Within r2SCAN+rVV10, C₂₀H₁₈CdN₈O₁₀ [No. 2] is found to have an electric field gradient (EFG) V_zz at cadmium nuclei of 4.02 ×10²¹ V/m² and an EFG asymmetry parameter η at the Cd site of 0.53.
Within r²SCAN, Ag₈Al₂In [No. 2] is found to have an electric field gradient (EFG) V_zz at indium nuclei of 19.6 ×10²¹ V/m², an EFG asymmetry parameter η at the In site of 0.49, an absolute value of eQV_zz/h at the indium nucleus of 367 MHz, a highest nuclear quadrupole resonance frequency of indium of 59.9 MHz, an electric field gradient (EFG) V_zz at aluminum nuclei of -1.00 ×10²¹ V/m² and an EFG asymmetry parameter η at the Al site of 0.27.